Sr4PtAu3 (Pmm2, No. 25)
functional: r²SCAN
resistivity–mean free path product along the worst axis: 34.7 ×10⁻¹⁶ Ω m²

P2TeSe6 (R3, No. 146)
functional: r2SCAN+rVV10 shifted to the HSE06 gap
n_⊥c (λ = 589 nm): 5.61
RI at 589 nm (along c): 4.32

Pd6Cu5Ga (Cmmm, No. 65)
functional: r²SCAN
resistivity–mean free path product along the worst axis: 15.0 ×10⁻¹⁶ Ω m²

Ba3La7Cr7Ti3O30 (P1, No. 1)
functional: r2SCAN+U
spin splitting between the valence band edges: 0.02 eV
onset of opposite-spin states above the bottom of the conduction band: 0.03 eV

TiAgAl2 (P4/mmm, No. 123)
functional: r²SCAN
reflectance (λ = 450 nm): 43 %
reflectance (λ = 550 nm): 48 %
reflectance (λ = 633 nm): 45 %
reflectance (λ = 650 nm): 45 %

Cs3Ba4(CO3)3F5 (P63mc, No. 186)
functional: r²SCAN
E_g (r2SCAN, no SOC): 5.56 eV

MoMnPt2 (P4/mmm, No. 123)
functional: r²SCAN
ω_p: 3.06 eV
RMS Fermi velocity: 3.73 ×10⁵ m/s
ρ·λ: 22.0 ×10⁻¹⁶ Ω m²
min. plasma freq.: 2.02 eV
max. plasma freq.: 3.47 eV
product of bulk resistivity and mean free path (ρ_0λ) along the optimal axis: 17.3 ×10⁻¹⁶ Ω m²

Y6Ag3Al (P21/m, No. 11)
functional: r²SCAN
ΔE_f: -0.24 eV per atom

Ag6Zn5In (Cmmm)
functional: r²SCAN
⟨V_Bader⟩(Ag): 18.1 Å3
⟨V_Bader⟩(Zn): 13.6 Å3
⟨V_Bader⟩(In): 18.2 Å3

Hf3CoPd2Al3 (P-62m, No. 189)
functional: r²SCAN
reflectance (λ = 450 nm): 49 %
reflectance (λ = 550 nm): 60 %
reflectance (λ = 633 nm): 56 %
reflectance (λ = 650 nm): 55 %

BaRhIrSi2 (I-4m2)
functional: r²SCAN
resistivity–mean free path product along the worst axis: 36.2 ×10⁻¹⁶ Ω m²

RbNa2Cd2F7 (I4/mmm, No. 139)
functional: r²SCAN
EFG tensor eigenvalue V_zz for Rb: -1.47 ×10²¹ V/m²
η of the EFG at Rb: 0.00
modulus of the rubidium nuclear quadrupole coupling e²Qq/h: 4.74 MHz
position of the highest-frequency peak in the rubidium NQR spectrum: 2.37 MHz
EFG tensor eigenvalue V_zz for Na: 0.75 ×10²¹ V/m²
η of the EFG at Na: 0.00

Sc8RhIn3 (P63mc, No. 186)
functional: r²SCAN
net magnetization: 0.00 Bohr magnetons per atom

CsCuScTe3 (P21/m)
functional: r2SCAN+rVV10
DOS at the Fermi level (SOC included): 0.36 per eV per atom

RbSrTiBr6 (Cc, No. 9)
functional: r2SCAN+U+rVV10
⟨V_Bader⟩(Rb): 27.6 Å3
⟨V_Bader⟩(Sr): 21.4 Å3
⟨V_Bader⟩(Ti): 10.4 Å3
⟨V_Bader⟩(Br): 37.2 Å3

Y3Ag5Al6 (Immm, No. 71)
functional: r²SCAN
DOS(E_F): 0.39 per eV per atom

Gd3Pd7P4 (C2/m)
functional: r²SCAN
DOS(E_F): 0.55 per eV per atom

Sr4PdIr2O9 (P1, No. 1), 193Ir Mössbauer effect
functional: r²SCAN
mean isomer shift δ with respect to metallic iridium: -0.69 mm/s

TcOCl4 (P21/c)
functional: r2SCAN+rVV10
cell volume per atom: 23.4 A^3/atom

CrAmCmHfO6 (F-43m, No. 216)
functional: r2SCAN+U
electron density-of-states effective mass: 20 m0
N_c at 300 K: 2.2e+21 cm^-3
gap to the next-higher conduction band in the same spin channel: 0.00 eV
separation between E_c↑ and E_c↓: 0.68 eV
m_h: 2.4 m0
m*_DOS,h: 7.7 m0

C12H20BPSi (P21)
functional: r2SCAN+rVV10
3p orbital population per Si atom (occupied states): 2.0
normalized first moment of the occupied Si 3p projected density of states about the VBM: -3.85 eV
2p orbital population per B atom (occupied states): 2.8
normalized first moment of the occupied B 2p projected density of states about the VBM: -1.33 eV
2p orbital population per C atom (occupied states): 3.3
normalized first moment of the occupied C 2p projected density of states about the VBM: -4.05 eV

β-K2Te2 (P63/mmc)
functional: r2SCAN+rVV10
ΔE_f: -1.00 eV per atom

CaAg2IrF8 (P2/m, No. 10)
functional: r²SCAN
average spin moment per Ir atom including induced moments: 0.99 μB

Ag2Au2Zn (C2/c)
functional: r²SCAN
lightness in the CIE L*a*b* color space: 94
a* coordinate in CIELAB color space: -2
CIELAB b*: 10
chroma (C*_ab): 10

Ca3Pt4Si2 (C2/m, No. 12)
functional: r²SCAN
real part of the relative permittivity at 633 nm: -5.3
imaginary part of the dielectric function at 633 nm: 12

TiTaPt2 (Cmmm)
functional: r²SCAN
DOS at the Fermi level (SOC included): 0.49 per eV per atom
atomisation energy per atom including spin-orbit effects: 6.44 eV per atom

Ca3CrN3 (Cmcm, No. 63)
functional: r²SCAN
net magnetization: 0.00 Bohr magnetons per atom

Ta4FeC2 (Cmcm, No. 63)
functional: r²SCAN
DOS(E_F): 0.42 per eV per atom

Ni(BF4)F (C2/c, No. 15)
functional: r2SCAN+U shifted to the HSE06 gap
refractive index along the b axis at 589 nm: 1.41
refractive index at 589 nm normal to the bc plane: 1.41
RI at 589 nm (along c): 1.44

Ta2Cr3Ge (P63/mmc, No. 194)
functional: r²SCAN
net magnetization: 0.00 Bohr magnetons per atom

Sc2CO (C2/c, No. 15)
functional: r²SCAN
ε_2^inter(0.5 eV): 6.4
ε_2^inter(0.75 eV): 8.5
ε_2^inter(1 eV): 9.9
ε_2^inter(1.25 eV): 9.1
ε_2^inter(1.5 eV): 8.3
ε_2^inter(2 eV): 7.6

C12H12MnN10O2 (P21/c, No. 14)
functional: r2SCAN+rVV10
⟨V_Bader⟩(Mn): 10.5 Å3
⟨V_Bader⟩(C): 9.9 Å3
⟨V_Bader⟩(O): 18.4 Å3
⟨V_Bader⟩(N): 13.3 Å3
⟨V_Bader⟩(H): 5.0 Å3